DFT results

Formula & Space group & Method & Remark & Highest optical phonon frequency at Γ [cm^-1] \\
\hline
Ca2MgSe3 & P-3m1 & DFT-PBEsol & without LO-TO splitting & 287 \\
Pb$_7$SnTe$_8$ & #225 & DFT-r2SCAN & without LO-TO splitting & 108 \\